First-principles data

## triclinic Hf3MoC4 in P-1, #2, N_{C} center (next to 5 Hf and 1 Mo), 1 in 16
r2SCAN results
density of states within about 0.4 eV of the Fermi level: 0.309 states/eV per atom

## cubic Y2Pd6B in Fm-3m, #225, neutral V_{Y} center, 36-atom cell
r2SCAN results
density of states within about 0.4 eV of the Fermi level: 0.379 states/eV per atom